crystal	symmetry	case	method	r2SCAN-calculated energy of nondissociative adsorption of H2 [eV]
LaZnSbO	P4/nmm	(102) surface	DFT (r2SCAN)	-0.09
MgRuO4(110) slab	P2/c, No. 13	-	DFT (r2SCAN)	-0.15
ZrZn	Pm-3m	(110) surface	DFT (r2SCAN)	-0.43
FeCo5Ga6(001) slab	Immm, No. 71	-	DFT (r2SCAN)	-0.57
Sc3ZrN4(201) slab	Cmmm, No. 65	-	DFT (r2SCAN)	-0.10
MgHf3N4	Pm-3m	(100) surface	DFT (r2SCAN)	-0.13
Sc4AsTe3	Cmmm	(201) surface	DFT (r2SCAN)	-0.18
DyS	Fm-3m	(100) surface	DFT (r2SCAN)	-0.13
Ti2CSe(0001) slab	P6_3/mmc, No. 194	-	DFT (r2SCAN)	-0.26
La2O2Te(103) slab	I4/mmm, No. 139	-	DFT (r2SCAN)	-0.09
ferroelectric LiNbO3(11-20) slab	-	-	DFT (r2SCAN)	-0.14
DyCu2Ge2(001) slab	I4/mmm, No. 139	-	DFT (r2SCAN)	-0.24
alpha-LiGaO2(11-20) slab	-	-	DFT (r2SCAN)	-0.17
La9As5O5(001) slab	P4/n, No. 85	-	DFT (r2SCAN)	-0.07
Ho3Cu7Si4(112) slab	C2/m, No. 12	-	DFT (r2SCAN)	-0.20
YNi4B(0001) slab	P6/mmm, No. 191	-	DFT (r2SCAN)	-0.30
double perovskite Sr2YTaO6(10-1) slab	-	-	DFT (r2SCAN)	-0.15
SrMg4In8	I4/mmm	(100) surface	DFT (r2SCAN)	-0.09
La3Pt4Zn4(011) slab	Immm, No. 71	-	DFT (r2SCAN)	-0.10
stannite-type Cu2MgSnSe4(102) slab	-	-	DFT (r2SCAN)	-0.10
ErAgSb2(102) slab	P4/nmm, No. 129	-	DFT (r2SCAN)	-0.18
ZrGe	Cmcm	(010) surface	DFT (r2SCAN)	-0.31
Cu2HgGeTeSe3(010) slab	Cm, No. 8	-	DFT (r2SCAN)	-0.08
wolframite InTaO4	P2/c	(010) surface	DFT (r2SCAN)	-0.12
scheelite NaReO4(112) slab	-	-	DFT (r2SCAN)	-0.09
MgHf5N6(131) slab	C2/m, No. 12	-	DFT (r2SCAN)	-0.13
Zr4BN3(010) slab	Cmmm, No. 65	-	DFT (r2SCAN)	-0.17
ZnBeSi2N4(100) slab	I-4, No. 82	-	DFT (r2SCAN)	-0.14
Hf4ZrN4(31-2) slab	C2/m, No. 12	-	DFT (r2SCAN)	-0.26
LaSnBi	Cmcm	(130) surface	DFT (r2SCAN)	-0.22
Sc2TaC3(010) slab	Immm, No. 71	-	DFT (r2SCAN)	-0.10
Hf6CoGa2	P-62m	(11-20) surface	DFT (r2SCAN)	-0.42